TiO$_{2}$ [No. 141], cleavage along the (101) plane, anatase structure, cleaved between atomic planes 1.18 Å apart, O-terminated on both faces
functional: r2SCAN meta-GGA
remark: not checked against measurements
rigid work of separation (both faces together, unrelaxed): 2.82 J/m²
peak traction (in rigid separation): 24.9 GPa
opening at the peak traction: 0.38 Å
rigid work of separation per broken bond: 1.71 eV